{"formula": "BaFe4Sb2O12", "sg": "I4/m", "xc": "r2SCAN with spin–orbit coupling", "magnetic anisotropy constant [MJ/m³]": 0.18, "magnetic anisotropy energy [meV per magnetic atom]": 0.066}
{"formula": "CrFe3B2", "sg": "Fmm2", "xc": "r2SCAN with spin–orbit coupling", "magnetic anisotropy constant [MJ/m³]": 0.19, "magnetic anisotropy energy [meV per magnetic atom]": 0.016, "magnetic anisotropy field [T]": 0.31, "magnetic hardness parameter": 0.32, "bound on the energy product [kJ/m³]": 306}
{"formula": "TiFeCo6", "sg": "P4/mmm", "xc": "r2SCAN with spin–orbit coupling", "magnetic anisotropy constant [MJ/m³]": 0.12, "magnetic anisotropy energy [meV per magnetic atom]": 0.0097, "magnetic anisotropy field [T]": 0.21, "magnetic hardness parameter": 0.27, "bound on the energy product [kJ/m³]": 205}
{"formula": "Fe2GaSi", "sg": "P4/mmm", "xc": "r2SCAN with spin–orbit coupling", "magnetic anisotropy constant [MJ/m³]": -0.021, "magnetic anisotropy energy [meV per magnetic atom]": -0.0029}
{"formula": "Rb3Mn2SnCl9", "sg": "P-3m1", "xc": "r2SCAN with spin–orbit coupling", "magnetic anisotropy constant [MJ/m³]": -0.0052, "magnetic anisotropy energy [meV per magnetic atom]": -0.0068}
{"formula": "Hf2FeCo2", "sg": "Immm", "xc": "r2SCAN with spin–orbit coupling", "magnetic anisotropy constant [MJ/m³]": 0.45, "magnetic anisotropy energy [meV per magnetic atom]": 0.071}
{"formula": "TiVFe", "sg": "Cmcm", "xc": "r2SCAN with spin–orbit coupling", "magnetic anisotropy constant [MJ/m³]": 0.0083, "magnetic anisotropy energy [meV per magnetic atom]": 0.0010}
{"formula": "Rh2Pt8Zn", "sg": "C2/m", "xc": "r2SCAN with spin–orbit coupling", "magnetic anisotropy constant [MJ/m³]": 0.35, "magnetic anisotropy energy [meV per magnetic atom]": 0.18}
{"formula": "Ni5PdPt6", "sg": "Cmmm", "xc": "r2SCAN with spin–orbit coupling", "magnetic anisotropy constant [MJ/m³]": 1.15, "magnetic anisotropy energy [meV per magnetic atom]": 0.23, "magnetic anisotropy field [T]": 5.6, "magnetic hardness parameter": 2.31, "bound on the energy product [kJ/m³]": 54}
{"formula": "Ti2Co3Ga2", "sg": "R-3m", "xc": "r2SCAN with spin–orbit coupling", "magnetic anisotropy constant [MJ/m³]": 0.026, "magnetic anisotropy energy [meV per magnetic atom]": 0.015}
{"formula": "Tl3Mn2Cl2F5", "sg": "I4/mmm", "xc": "r2SCAN with spin–orbit coupling", "magnetic anisotropy constant [MJ/m³]": 0.014, "magnetic anisotropy energy [meV per magnetic atom]": 0.010}
{"formula": "NiPd6Ag2", "sg": "Fmmm", "xc": "r2SCAN with spin–orbit coupling", "magnetic anisotropy constant [MJ/m³]": 0.22, "magnetic anisotropy energy [meV per magnetic atom]": 0.18}
{"formula": "FeZn", "sg": "Pmma", "xc": "r2SCAN with spin–orbit coupling", "magnetic anisotropy constant [MJ/m³]": 0.26, "magnetic anisotropy energy [meV per magnetic atom]": 0.041}
{"formula": "Tl2ReCl6", "sg": "Fm-3m", "xc": "r2SCAN with spin–orbit coupling", "magnetic anisotropy constant [MJ/m³]": 0.17, "magnetic anisotropy energy [meV per magnetic atom]": 0.25}
{"formula": "LaNi4Pd", "sg": "Cmmm", "xc": "r2SCAN with spin–orbit coupling", "magnetic anisotropy constant [MJ/m³]": 0.026, "magnetic anisotropy energy [meV per magnetic atom]": 0.0037}
{"formula": "Ti2FeIrSb2", "sg": "R3m", "xc": "r2SCAN with spin–orbit coupling", "magnetic anisotropy constant [MJ/m³]": 0.72, "magnetic anisotropy energy [meV per magnetic atom]": 0.50}
{"formula": "Mn2Rh9Zn", "sg": "P4/mmm", "xc": "r2SCAN with spin–orbit coupling", "magnetic anisotropy constant [MJ/m³]": -0.75, "magnetic anisotropy energy [meV per magnetic atom]": -0.38}
{"formula": "Sc4CoRhCu2", "sg": "R-3m", "xc": "r2SCAN with spin–orbit coupling", "magnetic anisotropy constant [MJ/m³]": -0.11, "magnetic anisotropy energy [meV per magnetic atom]": -0.089}
{"formula": "FeAl3", "sg": "Cmcm", "xc": "r2SCAN with spin–orbit coupling", "magnetic anisotropy constant [MJ/m³]": 0.12, "magnetic anisotropy energy [meV per magnetic atom]": 0.041}
{"formula": "LaFeNi", "sg": "Imma", "xc": "r2SCAN with spin–orbit coupling", "magnetic anisotropy constant [MJ/m³]": 0.21, "magnetic anisotropy energy [meV per magnetic atom]": 0.068}
{"formula": "molybdenum tetrafluoride", "sg": "Fmmm", "xc": "r2SCAN with spin–orbit coupling", "magnetic anisotropy constant [MJ/m³]": 4.93, "magnetic anisotropy energy [meV per magnetic atom]": 1.9}
{"formula": "La2MgMnO6", "sg": "C2/m", "xc": "r2SCAN with spin–orbit coupling", "magnetic anisotropy constant [MJ/m³]": 0.0044, "magnetic anisotropy energy [meV per magnetic atom]": 0.0032}
{"formula": "Ni12Zn3Al", "sg": "P4/mmm", "xc": "r2SCAN with spin–orbit coupling", "magnetic anisotropy constant [MJ/m³]": -0.12, "magnetic anisotropy energy [meV per magnetic atom]": -0.011}
{"formula": "MnFe5", "sg": "Cmmm", "xc": "r2SCAN with spin–orbit coupling", "magnetic anisotropy constant [MJ/m³]": 0.16, "magnetic anisotropy energy [meV per magnetic atom]": 0.012, "magnetic anisotropy field [T]": 0.15, "magnetic hardness parameter": 0.17, "bound on the energy product [kJ/m³]": 299}